HSE06 on r2SCAN geometries gives an O atom (bonded to 1 In, 2 Ga and 1 Zn; 2.70 Å from the defect) at interstitial H (charge +1; as a hydroxyl; nearest metals Zn at 2.3 Å, Ga at 2.4 Å, Zn at 2.8 Å, Zn at 2.9 Å and Zn at 3.1 Å) in amorphous InGaZnO4 of low density (5.53 g/cm³) (remark: such values missed their lab check; a learned potential made the glass) a C_Q(¹⁷O) of -4.08 MHz.